Calculated properties

Formula & Symmetry & Case & Method & Remark & Axial ¹⁸³W hyperfine coupling b (A∥ = a + 2b) [MHz] \\
\hline
HfZrO$_{4}$ (hafnium zirconate) & Pc & defect pair of an Al-on-Zr substitution and a W-on-Hf substitution (Al$_\text{Zr}$–W$_\text{Hf}$), polar orthorhombic phase, Hf and Zr in alternate (001) planes, charge -3, spin 1, about C1 symmetry, nucleus: W with 6 O at 2.09 to 2.26 Å and 1 Zr at 2.77 Å, part of the defect and with the most spin & HSE06 & transition-metal guests' couplings missed their lab check; the orbital term is left out, and may be large; the isotropic part lacks core polarization; in a test radical the isotropic part was over 25% off the all-electron value & 6.44 \\
m-hafnium(IV) oxide & - & defect pair of an Al-on-Hf substitution and a W-on-Hf substitution (Al$_\text{Hf}$–W$_\text{Hf}$), charge 0, spin 1/2, about C1 symmetry, nucleus: W with 7 O at 1.93 to 2.20 Å, part of the defect and with the most spin & HSE06 & transition-metal guests' couplings missed their lab check; the orbital term is left out, and may be large; the isotropic part lacks core polarization; in a test radical the isotropic part was over 25% off the all-electron value & 36.8 \\